N12 predicts that tetragonal MgAg$_2$GeSe$_4$ (I$\bar{4}$2m) has a cell volume per atom of 25.5 Å^3/atom.